DFT results

Within harmonic transition-state theory on optB88-vdW//rev-vdW-DF2, SiH2Cl(a) → SiH2(a) + Cl(a) on the Mo(110) facet (remark: the same calculation in rev-vdW-DF2 missed its lab check on barriers; the saddle is mainly another motion than the bond's breaking) is found to have a log10 of the forward rate constant in s⁻¹ at 200 °C of 7.7, a log10 of the forward rate constant in s⁻¹ at 300 °C of 8.5, a log10 of the forward rate constant in s⁻¹ at 400 °C of 9.0 and a 300 °C reverse rate constant per site at unit coverages, log10(k/s⁻¹) of 0.3.
the reaction Ru(EtCp)* + O* → Ru(cyclo[C(CHCH3)CHCHCHCH])* + OH* on Ru(10-11) was studied in harmonic transition-state theory on r²SCAN+rVV10//rev-vdW-DF2 (remark: the same calculation in rev-vdW-DF2 missed its lab check on barriers; the barrier may be too low, as DFT didn't follow the whole path), where its log10 of the forward rate constant in site⁻¹ s⁻¹ at 200 °C and unit coverages equals -2.3, its log10 of the forward rate constant in site⁻¹ s⁻¹ at 300 °C and unit coverages equals 0.4, its log10 of the forward rate constant in site⁻¹ s⁻¹ at 400 °C and unit coverages equals 2.3 and its 300 °C reverse rate constant per site at unit coverages, log10(k/s⁻¹) equals 0.4.